Calculated properties

[r2SCAN] non-crystalline SiLaYON (20.6 at.% Si, 12.5 at.% La, 7.3 at.% Y, 37.6 at.% O and 22.1 at.% N) (remark: a learned potential made the glass): per-atom formation energy = -2.606 eV per atom
[r2SCAN] non-crystalline silicon yttrium tantalum oxide (Y/(Si+Y+Ta) = 0.34, Ta/(Si+Y+Ta) = 0.21) (remark: a learned potential made the glass): per-atom formation energy = -3.222 eV per atom
[r2SCAN] amorphous Si39Al30La19Ta12 oxynitride with 20% N (remark: a learned potential made the glass): per-atom formation energy = -2.746 eV per atom
[r2SCAN] non-crystalline magnesium silicon oxide (Si/(Mg+Si) = 0.4) (remark: a learned potential made the glass): per-atom formation energy = -2.928 eV per atom
[r²SCAN+D3] non-crystalline Se-Ge-Te-Ga (31 at.% Ge, 13.4 at.% Te and 13 at.% Ga, balance Se) (remark: a learned potential made the glass): per-atom formation energy = -0.232 eV per atom
[r²SCAN+D3] non-crystalline Te-Ge-Sb (28 at.% Ge and 17 at.% Sb, balance Te) (remark: a learned potential made the glass): per-atom formation energy = 0.0198 eV per atom